Formula & Symmetry & System & Method & Remark & Net spin moment of the cell [μB] & Largest spin moment on one atom [μB] \\
\hline
AlVC$_2$ & P6$_3$mc & Pb$_{\mathrm{Al}}$ center, 1 out of 8 & DFT (PBEsol) & doubtful & 0.499 & 0.056 \\